First-principles data

PET-OMAD-S (machine-learned potential) predicts that HfZr2N3 [P-3m1] has a lowest ω_opt(Γ) (< 0 if imaginary) of 122.6 cm⁻¹. r²SCAN gives trigonal GaSrGeH [P3m1] (under biaxial strain of -1% in the (10-10) plane) a lowest ω_opt(Γ) (< 0 if imaginary) of 118.4 cm⁻¹. r²SCAN predicts that wurtzite BP (biaxially strained by +1% in the (0001) plane, cell otherwise fixed) has a lowest ω_opt(Γ) (< 0 if imaginary) of 223.4 cm⁻¹. GGA-PBEsol predicts that LiInSe2 [P-4m2] has a lowest ω_opt(Γ) (< 0 if imaginary) of 57.85 cm⁻¹. PET-MAD-S 1.6+D3(BJ) (machine-learned potential) predicts that rhombohedral ZnGaInO4 [R3m] has a lowest ω_opt(Γ) (< 0 if imaginary) of 90.47 cm⁻¹. Stillinger-Weber (force field) gives rhombohedral ZnHgSSe [R3m] a lowest ω_opt(Γ) (< 0 if imaginary) of 74.97 cm⁻¹. GGA-PBEsol gives gamma-P3N5 [Imm2] (at 6 GPa) a lowest ω_opt(Γ) (< 0 if imaginary) of 265.9 cm⁻¹, an average ε_∞ of 5.484 and a directionally averaged long-wavelength refractive index of 2.342. MACE-MPA-0 (machine-learned potential) gives nickeline (NiAs) (biaxially strained by -3% in the (0001) plane, cell otherwise fixed) a lowest ω_opt(Γ) (< 0 if imaginary) of 120.4 cm⁻¹. PET-OMAD-S (machine-learned potential) gives KCd4P3 [R-3m] (+3% biaxial strain in the (0001) plane) a lowest ω_opt(Γ) (< 0 if imaginary) of 33.33 cm⁻¹. When unstrained TiO2 (phase not stated) is measured, the refractive index is 2.71 (average index). When unstrained TiO2 (rutile, P42/mnm) is measured, the electronic permittivity is 7.33 (low temperature). GGA-PBEsol gives orthorhombic TiO2 [Pbcn] (with the lattice vectors of SnO2) a lowest ω_opt(Γ) (< 0 if imaginary) of -204.1 cm⁻¹, an average ε_∞ of 7.354 and a directionally averaged long-wavelength refractive index of 2.712. SevenNet-0 (machine-learned potential) gives tetragonal Ti2Sr2P2OF2 [I4/mmm] a lowest ω_opt(Γ) (< 0 if imaginary) of 84.56 cm⁻¹. PBE+D3(BJ) predicts that CrF2 [P21/c] (+2.4% biaxial strain in the (100) plane) (remark: doubtful) has a lowest ω_opt(Γ) (< 0 if imaginary) of 59.74 cm⁻¹. PET-MAD-S 1.6 (machine-learned potential) predicts that hexagonal InAg [P-6m2] (uniaxially strained by +2.25% along [11-20]) has a lowest ω_opt(Γ) (< 0 if imaginary) of 69.89 cm⁻¹. GGA-PBEsol gives trigonal AgKBr2 [P-3m1] (under biaxial strain of +1.5% in the (0001) plane) a lowest ω_opt(Γ) (< 0 if imaginary) of 59.30 cm⁻¹, an average ε_∞ of 3.823, a directionally averaged long-wavelength refractive index of 1.955 and a birefringence Δn (n_e − n_o) of -0.112. CHGNet 0.3.0 (machine-learned potential) gives tetragonal ordered Hf0.5Zr0.5O2 [P-4m2] (at a pressure of 4 GPa) a lowest ω_opt(Γ) (< 0 if imaginary) of -56.96 cm⁻¹. MACE-MPA-0 (machine-learned potential) gives Sr3O2Se [I4/mmm] a lowest ω_opt(Γ) (< 0 if imaginary) of -106.1 cm⁻¹. SevenNet-0 (machine-learned potential) predicts that willemite-II Si3N4 (at a pressure of 16 GPa) has a lowest ω_opt(Γ) (< 0 if imaginary) of 247.8 cm⁻¹. MACE-MPA-0 (machine-learned potential) gives Co8CN [Fm-3m] a lowest ω_opt(Γ) (< 0 if imaginary) of 47.88 cm⁻¹. GGA-PBEsol predicts that orthorhombic Zr2SrBaO6 [Amm2] has a lowest ω_opt(Γ) (< 0 if imaginary) of -29.47 cm⁻¹. GFN1-xTB (tight binding) predicts that NiSi2 [Fm-3m] has a lowest ω_opt(Γ) (< 0 if imaginary) of 175.0 cm⁻¹. PET-OMat-S (machine-learned potential) gives trigonal GaBaGeH [P3m1] (under biaxial strain of +1.5% in the (11-20) plane) a lowest ω_opt(Γ) (< 0 if imaginary) of 94.18 cm⁻¹. optB88-vdW gives CuAu-ordered InCuSe2 (uniaxially strained by +3% along [001]) a lowest ω_opt(Γ) (< 0 if imaginary) of 48.60 cm⁻¹. LDA predicts that ScHfCu2 [P4/mmm] (+1% uniaxial strain along [100]) has a lowest ω_opt(Γ) (< 0 if imaginary) of 115.1 cm⁻¹. r²SCAN predicts that InAs (biaxially strained by +2.25% in the (110) plane, cell otherwise fixed) has a lowest ω_opt(Γ) (< 0 if imaginary) of 195.6 cm⁻¹. LDA predicts that 2H-WTe2 has a lowest ω_opt(Γ) (< 0 if imaginary) of 26.10 cm⁻¹. GGA-PBEsol predicts that cubic RePb2LiO6 [Fm-3m] has a lowest ω_opt(Γ) (< 0 if imaginary) of -151.6 cm⁻¹, an average ε_∞ of 7.416, a directionally averaged long-wavelength refractive index of 2.723 and a birefringence Δn (n_e − n_o) of 0.000. LDA predicts that rutile SnO2 has a lowest ω_opt(Γ) (< 0 if imaginary) of 95.08 cm⁻¹. r²SCAN gives monoclinic GeSi5 [P2/m] (at a pressure of 3 GPa) a lowest ω_opt(Γ) (< 0 if imaginary) of 81.13 cm⁻¹. PET-OMat-S (machine-learned potential) gives rhombohedral LaKSTe [R3m] a lowest ω_opt(Γ) (< 0 if imaginary) of 81.92 cm⁻¹. PET-OMat-S (machine-learned potential) predicts that La2O2Se [P-3m1] (-3% biaxial strain in the (0001) plane) has a lowest ω_opt(Γ) (< 0 if imaginary) of 99.67 cm⁻¹. GGA-PBEsol gives GaAlAs2 [P-4m2] (-1.5% biaxial strain in the (001) plane) a lowest ω_opt(Γ) (< 0 if imaginary) of 68.04 cm⁻¹. GGA-PBEsol predicts that tetragonal CuAg [P4/mmm] has a lowest ω_opt(Γ) (< 0 if imaginary) of 152.6 cm⁻¹.